{"compound": "LiSc2Zn4Al", "space_group": "P4/mmm", "system": "(001) surface", "method": "PBEsol", "surface energy per unit area [J/m^2]": 1.46}
{"compound": "TiScN2", "space_group": "R-3m, no. 166", "method": "r2SCAN+rVV10", "enthalpy of formation [eV/atom]": -2.15}
{"compound": "GaInZn2Li2P4", "space_group": "Pmm2, no. 25", "method": "r2SCAN", "enthalpy of formation [eV/atom]": -0.54}
{"compound": "BaLa4Ti4O15", "space_group": "P-3", "method": "r2SCAN", "ε_inf": 5.25, "lowest zone-center optical phonon frequency [cm-1]": 40, "ω_max(Γ) with LO–TO splitting [cm-1]": 794, "mean polar phonon frequency [cm-1]": 93}
{"compound": "Zr2N", "space_group": "P-3m1, no. 164", "method": "r2SCAN", "G [GPa]": 72, "E [GPa]": 189}
{"compound": "Gd2Mo3O12", "space_group": "C2/c", "method": "HSE06", "calculated min. direct gap [eV]": 4.70, "calculated Eg (with SOC) [eV]": 4.69}
{"compound": "Bi2Se2S", "space_group": "Pnma, no. 62", "method": "AMSET without the carriers' screening of phonons (r2SCAN's bands fitted to HSE06's, with spin-orbit coupling)", "AMSET-calculated electron mobility μe at 600 K [cm2/V·s]": 22, "(S²σ)_max (n-type, T = 600 K, AMSET) [μW/(cm K²)]": 4.8, "thermoelectric power from AMSET for 10¹⁹ electrons/cm³ at 600 K [uV/K]": -302, "maximum n-type thermoelectric figure of merit at 600 K for an assumed κL": 0.25, "AMSET electron mobility along the second-best axis at 600 K [cm2/V·s]": 20, "intrinsic electron–polar-phonon scattering rate at 600 K [per ps]": 176.1}
{"compound": "PaNb3O6", "space_group": "R-3", "system": "temperature: 300, grain: 50", "method": "r2SCAN", "maximum directional lattice thermal conductivity at 300 K from the Boltzmann transport equation with r2SCAN [W/(m K)]": 8.96, "directionally averaged lattice thermal conductivity κl at 300 K for a monoisotopic composition (Peierls–Boltzmann equation, r2SCAN) [W/(m K)]": 8.18, "4-phonon to total scattering rate ratio for heat-carrying modes (phonon BTE, r2SCAN, 300 K) [%]": 2.5, "Λ50 at 300 K (phonon BTE, r2SCAN) [nm]": 98.5, "phononic thermal conductivity κph parallel to the crystallographic a axis at 300 K from the BTE at the r2SCAN level [W/(m K)]": 7.78, "lattice thermal conductivity along the b axis at 300 K (BTE, r2SCAN) [W/(m K)]": 7.78}